## alpha-potassium tetrahydroborate in F-43m, No. 216, ε_[110] = +2%, uniaxial
DFT-PBE results
total (electronic + ionic) dielectric constant: 5.4

## O1-NiO2 in P-3m1, -1.5% biaxial strain in the (0001) plane
PBE+D3(BJ) results
remark: doubtful
total (electronic + ionic) dielectric constant: 14.6

## MgCdS2 in R3m
DFT-PBE results
total (electronic + ionic) dielectric constant: 8.2

## zincblende magnesium sulphide
DFT-PBEsol results
total (electronic + ionic) dielectric constant: 6.7
measured: MgS (rock salt, Fm-3m): static permittivity 11

## In2AlP2As in Cm, No. 8, ε_[010] = +2%, uniaxial
DFT-PBEsol results
remark: doubtful
total (electronic + ionic) dielectric constant: 14.0

## Mg2GeSiN4 in Pc, No. 7, at a pressure of 10 GPa
DFT-r2SCAN results
total (electronic + ionic) dielectric constant: 7.9

## rock-salt rubidium chloride
DFT-PBEsol results
total (electronic + ionic) dielectric constant: 5.3
measured: static permittivity 4.9 (NaCl structure, 300 K, 500 Hz to 20 MHz)

## C3Si in P-4m2, -1% biaxial strain in the (001) plane
RPBE results
total (electronic + ionic) dielectric constant: 8.8

## ScBN2 in P3m1, at 4 GPa
DFT-PBEsol results
total (electronic + ionic) dielectric constant: 25.5

## sphalerite zinc telluride
DFT-PBE results
remark: doubtful
total (electronic + ionic) dielectric constant: 12.1
measured: static permittivity 9.7

## Ga2AlAs2P in I-4m2
DFT-PBE results
remark: doubtful
total (electronic + ionic) dielectric constant: 13.8

## sellaite (magnesium fluoride), -3.6% biaxial (001) strain at constant perpendicular cell length
DFT-PBEsol results
total (electronic + ionic) dielectric constant: 5.1
measured: unstrained MgF2 (P42/mnm): static permittivity 5.1

## Ga3AlAs4 in P3m1, No. 156
DFT-PBEsol results
remark: doubtful
total (electronic + ionic) dielectric constant: 14.9

## ScInAl2N4 in P-42m
DFT-PBEsol results
total (electronic + ionic) dielectric constant: 10.6

## lanthanum lutetium oxide in P3m1, No. 156, under biaxial strain of -1% in the (0001) plane
DFT-PBEsol results
total (electronic + ionic) dielectric constant: 20.5
measured: unstrained LaLuO3 (perovskite, Pnma): static permittivity 22 (single crystal)

## wurtzite boron nitride, under biaxial strain of +0.8% in the (10-10) plane
DFT-PBEsol results
total (electronic + ionic) dielectric constant: 6.9
measured: unstrained BN (phase not stated): static permittivity 7.1 (298 K, from infrared measurement)